Simulation summary

Cu4CoSnSiS7 (No. 1) was studied in r2SCANh (remark: not the ground state; doubtful: it includes the strain energy of another functional's geometry), where its energy of mixing from Cu4CoSi2S7 and Cu4CoSn2S7 in the C2 structure equals 2.523 meV/atom.